| Compound | Space group | Method | Result |
|---|---|---|---|
| C₁₇H₁₆N₂O | P1 | r²SCAN+rVV10 | 2p-projected electron count per N site in the occupied bands 3.7; occupied N 2p band center relative to the valence band maximum -3.65 eV |
| Zn₂AuNi | P4/mmm | DFT-r2SCAN | 3d-projected electron count per Ni site in the occupied bands 9.1; centre of gravity of the occupied Ni 3d states with respect to the Fermi energy -1.69 eV; 5d-projected electron count per Au site in the occupied bands 9.8; centre of gravity of the occupied Au 5d states with respect to the Fermi energy -5.16 eV; 3d-projected electron count per Zn site in the occupied bands 10; centre of gravity of the occupied Zn 3d states with respect to the Fermi energy -7.63 eV |
| Al₂Pd₃Sr₃ | Pnma | DFT-r2SCAN | 4d-projected electron count per Pd site in the occupied bands 9.5; centre of gravity of the occupied Pd 4d states with respect to the Fermi energy -3.12 eV; 3p-projected electron count per Al site in the occupied bands 2.5; centre of gravity of the occupied Al 3p states with respect to the Fermi energy -2.15 eV |
| Mg₃Te₂Se | Cc | r²SCAN+rVV10 | 5s-projected electron count per Te site in the occupied bands 1.9; occupied Te 5s band center relative to the valence band maximum -9.81 eV; 5p-projected electron count per Te site in the occupied bands 5.3; occupied Te 5p band center relative to the valence band maximum -1.29 eV; 4p-projected electron count per Se site in the occupied bands 5.4; occupied Se 4p band center relative to the valence band maximum -2.03 eV |
| Pd12PtSb3 | P4/mmm | DFT-r2SCAN | 4d-projected electron count per Pd site in the occupied bands 9.3; centre of gravity of the occupied Pd 4d states with respect to the Fermi energy -2.82 eV; 5d-projected electron count per Pt site in the occupied bands 9.1; centre of gravity of the occupied Pt 5d states with respect to the Fermi energy -2.40 eV; 5s-projected electron count per Sb site in the occupied bands 1.6; centre of gravity of the occupied Sb 5s states with respect to the Fermi energy -9.98 eV |
| Ni₅SbP₆O₂₄ | R3 | r²SCAN+U | 3p-projected electron count per P site in the occupied bands 1.0; occupied P 3p band center relative to the valence band maximum -5.25 eV; 2p-projected electron count per O site in the occupied bands 5.0; occupied O 2p band center relative to the valence band maximum -3.16 eV |
| C16H20N2O | C2 | r²SCAN+rVV10 | 2p-projected electron count per N site in the occupied bands 3.6; occupied N 2p band center relative to the valence band maximum -5.80 eV |
| IrZr₅ | C2/m | DFT-r2SCAN | 4d-projected electron count per Zr site in the occupied bands 3.1; centre of gravity of the occupied Zr 4d states with respect to the Fermi energy -1.63 eV; 5d-projected electron count per Ir site in the occupied bands 8.0; centre of gravity of the occupied Ir 5d states with respect to the Fermi energy -3.30 eV |
| Pt₂BaSi₂ | C2/c | DFT-r2SCAN | 5p-projected electron count per Ba site in the occupied bands 6.0; centre of gravity of the occupied Ba 5p states with respect to the Fermi energy -13.68 eV; 5d-projected electron count per Pt site in the occupied bands 9.0; centre of gravity of the occupied Pt 5d states with respect to the Fermi energy -4.25 eV; 3p-projected electron count per Si site in the occupied bands 3.0; centre of gravity of the occupied Si 3p states with respect to the Fermi energy -3.85 eV |
| Zn₆AgNiBa₂ | Fm3̄m | DFT-r2SCAN | 5p-projected electron count per Ba site in the occupied bands 6.0; centre of gravity of the occupied Ba 5p states with respect to the Fermi energy -14.18 eV; 3d-projected electron count per Ni site in the occupied bands 9.1; centre of gravity of the occupied Ni 3d states with respect to the Fermi energy -2.30 eV; 4d-projected electron count per Ag site in the occupied bands 9.8; centre of gravity of the occupied Ag 4d states with respect to the Fermi energy -5.47 eV |
| Ta₅Si₃N | P6₃/mcm | DFT-r2SCAN | 5d-projected electron count per Ta site in the occupied bands 4.1; centre of gravity of the occupied Ta 5d states with respect to the Fermi energy -3.46 eV; 3p-projected electron count per Si site in the occupied bands 2.9; centre of gravity of the occupied Si 3p states with respect to the Fermi energy -4.40 eV; 2p-projected electron count per N site in the occupied bands 4.1; centre of gravity of the occupied N 2p states with respect to the Fermi energy -6.33 eV |
| UCuCa₂S₅ | Cmc2₁ | DFT-r2SCAN | 3d-projected electron count per Cu site in the occupied bands 9.7; occupied Cu 3d band center relative to the valence band maximum -1.80 eV; 6d-projected electron count per U site in the occupied bands 2.7; 5f-projected electron count per U site in the occupied bands 2.8; occupied U 5f band center relative to the valence band maximum -1.23 eV; 3p-projected electron count per S site in the occupied bands 4.8 |